Stillinger-Weber (force field) predicts that orthorhombic Cd3 S1 Te2 (Imm2) (-3% biaxial strain in the (001) plane) has a softest optical mode frequency at q = 0 (negative if unstable) of 67.77 cm⁻¹. rVV10 gives monoclinic Hf2 Pt1 Se3 Te3 (Cm) a softest optical mode frequency at q = 0 (negative if unstable) of 39.25 cm⁻¹. DFT (PBEsol) gives orthorhombic ordered Ga$_{0.25}$Al$_{0.75}$P$_{0.75}$As$_{0.25}$ (Pmm2) a softest optical mode frequency at q = 0 (negative if unstable) of 82.55 cm⁻¹, a ⟨ε$_∞$⟩ of 9.176 and a zero-frequency electronic refractive index (directional average) of 3.029. GFN1-xTB (tight binding) gives tetragonal Ge1 Si11 (P$\bar{4}$m2) a softest optical mode frequency at q = 0 (negative if unstable) of 75.14 cm⁻¹.